hexagonal NbW<sub>3</sub>CN<sub>3</sub> [P-6m2]
functional: DFT (PBEsol)
bulk modulus K: 392 GPa

tetragonal MgBeGe<sub>2</sub>P<sub>4</sub> [I-4]
functional: PET-OMAD-S (machine-learned potential)
bulk modulus K: 77 GPa

ScCo2BSi [I4mm]
functional: SevenNet-l3i5 (machine-learned potential)
bulk modulus K: 202 GPa

AuAgCl6 [P312]
functional: DFT-LDA
bulk modulus K: 47 GPa

orthorhombic KTlSe<sub>3</sub> [Cmc2<sub>1</sub>]
functional: DFT (PBEsol)
bulk modulus K: 23 GPa

tetragonal MgHg<sub>2</sub>Zn<sub>2</sub>Se<sub>5</sub> [I-4m2]
functional: DFT (PBEsol)
bulk modulus K: 55 GPa

tetragonal MgCdO<sub>2</sub> [I-42d]
functional: DFT-LDA
bulk modulus K: 123 GPa

trigonal Ni<sub>2</sub>CuMg<sub>3</sub> [P-3m1]
functional: PET-OMat-S (machine-learned potential)
bulk modulus K: 84 GPa